Calculated properties

Q: What does SOGGA give for Cu2Pd [C2/m]?
A: The density of electronic states g(E) within roughly 0.2 eV on either side of the Fermi level is 0.356 states/eV per atom.

Q: What does DFT-r2SCAN give for VHf3N [Pm-3m] (on the lattice of Hf3TiN) (remark: doubtful)?
A: The density of electronic states g(E) within roughly 0.2 eV on either side of the Fermi level is 0.799 states/eV per atom and the maximum local spin moment is 1.893 Bohr magnetons.